According to HSE06 with spin-orbit coupling where it matters, averaged at 300 K, over all directions, Ag2S3Te in Cc (carriers: holes) has a HSE06 mean hole effective mass mh* of 1.17 mₑ.